r2SCAN+rVV10 predicts that monoclinic Pt₃Si (111̄) grown on hexagonal WC (101̄1), lattice match 4 has an interface separation energy of 4.42 J/m², a shortest interatomic distance across the interface of 2.09 Å and a contact potential difference of 1.06 eV.